With r2SCAN-D4//ωB97X-D3(BJ), we obtain for the metathesis reaction Ir(CH₃)₃F₃ + Al(CH₃)₃ → Ir(CH₃)₄F₂ + Al(CH₃)₂F in the gas phase (remark: not checked against measurements; part of the path wasn't followed, so the barrier may be higher; strong spin-orbit coupling is left out) a transition-state enthalpy at 298 K (relative to the separated reactants, doublet path) of -79.3 kJ/mol.

With PBE0-D3(BJ)//ωB97X-D3(BJ), we obtain for the gas-phase silylation Ir(EtCp)(CO)2 + SiH4 → Ir(SiH3)(CO)2 + EtCpH (EtCpH: 1-ethylcyclopentadiene) (remark: not checked against measurements) an enthalpy change at 298 K from the separated reactants to the singlet activated complex of step 1 of 2 of 106.0 kJ mol⁻¹.